Simulation summary

At the PBEsol level, Sr3CaPt2Cu2Al8 in Cm, #8 shows an atomic volume of 21 A^3/atom.
According to PET-OMAD-S (machine-learned potential), Sc3AlN4 in Pmmn, #59 has an atomic volume of 10 A^3/atom.
According to PBEsol, TiGe in Cmcm, #63 has an atomic volume of 16 A^3/atom.
According to r2SCAN, Hf2TaMoNb2 in Imma, #74 has an atomic volume of 19 A^3/atom.
According to PET-OMat-S (machine-learned potential), SrAu5Ga in I-4m2, #119 has an atomic volume of 20 A^3/atom.
At the PET-OMAD-S (machine-learned potential) level, CaPtCuGa2 in I-4m2, #119 shows an atomic volume of 18 A^3/atom.
According to r2SCAN, AgCuAu2Sn2 in Cmme, #67 has an atomic volume of 19 A^3/atom.
At the PET-OMAD-S (machine-learned potential) level, BaSc4Ga5 in P4/mmm shows an atomic volume of 20 A^3/atom.